Calculated properties

When HfTiSi2O8 (I-4m2) (-2.4% biaxial strain in the (001) plane) is calculated with DFT-PBEsol, the hole effective mass mh* harmonically averaged over directions is 1.767 m_e.

When SiGe (No. 25) (+1.5% biaxial strain in the (001) plane) is calculated with DFT-r2SCAN, the calculated direct band gap is 0.682 eV.